formula & space group & case & theory & formation energy E_f [eV] \\
\hline
LiSc2TaO6 & R3 & neutral Sc vacancy (site 2 of 2), 70-atom cell, from the pure elements & DFT (r2SCAN) & 14.4 \\